DFT results

* LaMn3O12Rh4 (Im-3, cubic): r2SCAN+U ⟨q_Bader⟩(La) 2.18 e, ⟨q_Bader⟩(Mn) 1.80 e, ⟨q_Bader⟩(Rh) 1.41 e, ⟨q_Bader⟩(O) -1.10 e
* FeZnZr (Imma, orthorhombic): r2SCAN meta-GGA smallest iron–iron separation d_min 2.53 angstrom, smallest zinc–zinc separation d_min 2.56 angstrom, minimum Zr–Zn interatomic distance 2.97 angstrom